DFT results

According to r²SCAN+rVV10, Sb4Se3 (R-3m) has a magnetic moment per atom of 0.00 Bohr magnetons per atom.